First-principles data

Hf$_{3}$GaN [Cmcm, orthorhombic] / DFT (PBEsol) / formation energy -1.11 eV/atom
WMo$_{2}$Tc [Fm$\bar{3}$m, cubic] / r2SCAN meta-GGA / formation energy 0.06 eV/atom